First-principles data

With LAK on r²SCAN geometries, we obtain for a Ga atom (bonded to 4 O; 3.32 Å from the defect) at an O vacancy (charge +2; the missing O was bonded to 2 In and 2 Ga; nearest metals In at 2.3 Å, Ga at 2.5 Å, In at 2.6 Å, Ga at 3.0 Å and Ga at 3.3 Å) in a-InGaZnO4 (low density, 5.53 g/cc) (remark: such values missed their lab check; a learned potential made the glass) a ⁷¹Ga quadrupole coupling constant (C_Q) of -20.7 MHz.
With DFT (r2SCAN), we obtain for a Ga atom (bonded to 4 O at 1.86 to 1.88 Å) in amorphous Ga2O3 (defect-free, quenched sample 2) (remark: such values missed their lab check; a learned potential made the glass) a ⁷¹Ga quadrupole coupling constant (C_Q) of 5.4 MHz and an asymmetry parameter of the nuclear quadrupole interaction of 0.89.